DFT results

Crystal	Symmetry	Theory	Result
Pb<sub>2</sub>CuO<sub>2</sub>Cl<sub>2</sub>	I4/mmm	r2SCAN+U+rVV10	mean Bader basin volume (Pb) 20.3 Å³; mean Bader basin volume (Cu) 9.5 Å³; mean Bader basin volume (O) 11.7 Å³; mean Bader basin volume (Cl) 26.0 Å³
Na<sub>4</sub>ScIn<sub>3</sub>Si<sub>8</sub>O<sub>24</sub>	C2	DFT-r2SCAN	mean Bader basin volume (Na) 8.3 Å³; mean Bader basin volume (Sc) 8.3 Å³; mean Bader basin volume (In) 11.2 Å³; mean Bader basin volume (Si) 2.8 Å³; mean Bader basin volume (O) 15.3 Å³
Tl<sub>2</sub>Ag<sub>2</sub>TeS<sub>4</sub>	C2/m	DFT-r2SCAN	mean Bader basin volume (Tl) 29.2 Å³; mean Bader basin volume (Ag) 18.1 Å³; mean Bader basin volume (Te) 20.3 Å³; mean Bader basin volume (S) 25.3 Å³
TaAu5	C2/m	DFT-r2SCAN	mean Bader basin volume (Ta) 13.9 Å³; mean Bader basin volume (Au) 18.4 Å³